DFT results

a-Ga-Zn-O (cation ratio Ga:Zn = 2:1), Ga atom (neighbours O at 1.82, 1.83 and 1.94 Å; H at 1.60 Å; nearest metal Zn at 2.79 Å; 1.6 Å from the defect) at an O vacancy holding two H (charge 0; as two H on metals; the missing O was bonded to 2 Ga and 2 Zn; nearest metals Ga at 2.2 Å, Ga at 2.4 Å, Zn at 2.5 Å, Zn at 2.6 Å and Ga at 3.6 Å) by HSE06 on r2SCAN geometries (remark: such values missed their lab check; a learned potential made the glass) => gallium-71 quadrupolar coupling C_Q 26.8 MHz, η_Q 0.47